| Compound | Symmetry | System | Method | Remark | Result | measured |
|---|---|---|---|---|---|---|
| HgCuSe2 | P3m1 | - | DFT-HSE06 | - | average volume per atom 24.5 A^3/atom | - |
| monoclinic Ca<sub>3</sub>Cd<sub>6</sub>BiSb<sub>2</sub> | C2/m, No. 12 | - | DFT-r2SCAN | - | heat of formation -0.43 eV atom⁻¹ | - |
| rhombohedral Ge<sub>3</sub>Si<sub>11</sub> | R3m, No. 160 | +2.4% strain applied along the [1-100] axis | DFT-HSE06 | - | computed E<sub>gap</sub> 0.96 eV | - |
| tetragonal PtAu<sub>3</sub> | P4/mmm, No. 123 | fixed NiAu<sub>3</sub> cell | DFT-r2SCAN | - | average nearest-neighbor distance 2.756 Å; Pt-site bond length averaged over the 12 nearest neighbours 2.805 Å | - |
| tetragonal GaBP<sub>2</sub> | P-4m2, No. 115 | -1% strain applied along the [001] axis | DFT-HSE06 | - | computed lowest direct bandgap 1.466 eV | - |
| hexagonal Y<sub>3</sub>CuAl<sub>3</sub>Sn<sub>2</sub> | P-62m, No. 189 | - | MS-B86bl | - | DOS near E<sub>F</sub> (about ±0.2 eV) 0.460 states/eV per atom | - |
| orthorhombic Hf<sub>2</sub>Mo | Cmcm, No. 63 | fixed Ta<sub>2</sub>Mo cell | DFT-PBEsol | - | computed E<sub>gap</sub> 0.00 eV | - |
| KBa2InBr6 | R3 | - | MACE-MPA-0 (machine-learned potential) | - | lowest zone-center optical phonon frequency (negative if imaginary) 35.05 cm^-1 | - |
| tetragonal Sr<sub>2</sub>IrCoSi<sub>2</sub> | P-4m2, No. 115 | - | DFT-PBEsol | - | computed E<sub>gap</sub> 0.00 eV | - |
| RhIrScSi2 | No. 119 | - | DFT-HSE06 | - | average volume per atom 15.4 A^3/atom | - |
| rhombohedral BaInCu<sub>2</sub> | R3m, No. 160 | - | DFT-PBEsol | - | heat of formation -0.11 eV atom⁻¹ | - |
| L10 NiFe | P4/mmm | -3% uniaxial strain along [100] | DFT-r2SCAN | - | DOS near E<sub>F</sub> (about ±0.2 eV) 0.591 states/eV per atom; mean Fermi velocity ⟨v<sub>F</sub>⟩ 5.123 10⁵ m/s; degree of spin polarisation around E<sub>F</sub> -52.27 %; largest on-site spin moment 2.933 μ_B | unstrained Fe0.5Ni0.5 (alloy, Fm-3m): ordered moment = 2.54 μB (single crystal, for Fe, 300 K, disordered, neutron scattering) |
| MgSe | P42/mnm | +1.6% biaxial strain in the (100) plane | GW (G₀W₀@HSE06) | - | computed E<sub>gap</sub> 4.43 eV | unstrained MgSe (zinc blende, F-43m): band gap = 4.05 eV (300 K) |
| orthorhombic K<sub>3</sub>Na<sub>6</sub>AsP<sub>2</sub> | Immm, No. 71 | - | DFT (LDA) | - | m<sub>h</sub>* (harmonic average over directions) 0.279 m_0 | - |
| LaIrH6 | R-3m | - | LDA+SOC | - | m<sub>h</sub>* (harmonic average over directions) 0.429 m_0 | - |
| cubic KSrMgIn | F-43m, No. 216 | - | vdW-DF-cx | doubtful: it includes the strain energy of another functional's geometry | heat of formation -0.08 eV atom⁻¹ | - |
| tetragonal Na<sub>2</sub>MgH<sub>4</sub> | I4/mmm, No. 139 | - | DFT-r2SCAN | doubtful | m<sub>h</sub>* (harmonic average over directions) 1.037 m_0 | - |
| hexagonal zinc sulphide | P6<sub>2</sub>22, No. 180 | - | SCAN+rVV10 | - | computed E<sub>gap</sub> 2.16 eV | ZnS (β, F-43m): band gap = 3.6 eV (0 K) |
| L10 ZnPt | P4/mmm, No. 123 | - | DFT-r2SCAN | - | heat of formation -0.62 eV atom⁻¹ | - |
| tetragonal Cu<sub>2</sub>NiCo | P4/mmm, No. 123 | - | DFT-HSE06 | - | lowest zone-center optical phonon frequency (negative if imaginary) 148.1 cm^-1 | - |
| trigonal Mg<sub>2</sub>SrS<sub>3</sub> | P-3m1, No. 164 | - | WC | - | lowest zone-center optical phonon frequency (negative if imaginary) 109.4 cm^-1 | - |
| L21 FeCo<sub>2</sub>Ge | - | - | PET-OMat-S (machine-learned potential) | - | lowest zone-center optical phonon frequency (negative if imaginary) 194.0 cm^-1 | - |
| InSiP | R3m | - | WC | doubtful: it includes the strain energy of another functional's geometry | heat of formation -0.08 eV atom⁻¹ | - |
| rhombohedral AlRhF<sub>6</sub> | R-3, No. 148 | -3% strain applied along the [1-100] axis | vdW-DF-C09 | - | average volume per atom 10.5 A^3/atom | - |